With r2SCAN, we obtain for Mn₆BSi₂ in P6̄2m, hexagonal (ISPIN = 1) a mean atomic volume of 10 A^3/atom. With PBEsol, we obtain for AuZnBa₆ in I4/mmm, tetragonal a mean atomic volume of 44 A^3/atom. With PBEsol, we obtain for Au₆PdMg in I4/mmm, tetragonal (biaxially strained by -0.8% in the (001) plane) a mean atomic volume of 17 A^3/atom. Calculations on ordered Ge₀.₈Sn₀.₂S₀.₂Te₀.₈ in R3̄m, rhombohedral with PBEsol yield a mean atomic volume of 25 A^3/atom. With PBEsol, we obtain for MnCaAsH in P4/nmm, tetragonal (at 10 GPa) a mean atomic volume of 13 A^3/atom. Calculations on MnAgF₃ in Pm3̄m, cubic with PET-OMat-S (machine-learned potential) yield a mean atomic volume of 15 A^3/atom. With HSE06, we obtain for NiFe₃Mn₄ in P4̄m2, tetragonal (remark: doubtful) a mean atomic volume of 14 A^3/atom. Calculations on Co6N in P-31m with MACE-MPA-0 (machine-learned potential) yield a mean atomic volume of 10 A^3/atom. Calculations on Ge6O in P-31m with r2SCAN yield a mean atomic volume of 17 A^3/atom. Calculations on SnPbGe4Si10 in Amm2 with GFN1-xTB (tight binding) yield a mean atomic volume of 24 A^3/atom. With rVV10, we obtain for C₄H₆As₁₀ in P2₁/c, monoclinic a mean atomic volume of 18 A^3/atom. With PBEsol, we obtain for Sc8MnCu2 in C2/m a mean atomic volume of 19 A^3/atom.